Q: What does LDA give for V3Mo4 (R-3)?
A: The DOS within ~0.4 eV of EF is 0.745 states/eV per atom.

Task: estimate the r²SCAN result for CdHg4Se2S3 (C2).
Answer: D_calc 7.092 g/cm3, mean nearest-neighbour distance 2.581 Å, a-axis lattice constant 13.47 Å, unit-cell edge length b 6.031 Å, c lattice constant 9.524 Å and ∠(a, c) of the conventional cell 135.0 °

Task: estimate the r²SCAN result for a (001) slab of Nb2Ru (I4/mmm) (9.6 Å film).
Answer: vacuum work function 4.05 eV

Q: What does HSE give for Li replacing Cu in CaY2Cu (P4/mmm) (1 in 8)?
A: The DOS within ~0.4 eV of EF is 0.791 states/eV per atom.